Computed values

| Formula | Space group | System | Method | Volume per atom [Å³/atom] |
|---|---|---|---|---|
| AgNi2S4 | P2/m | - | MACE-MPA-0 (machine-learned potential) | 17.5 |
| Al2CoFe4 | R-3m | under 2 GPa pressure | LDA | 10.7 |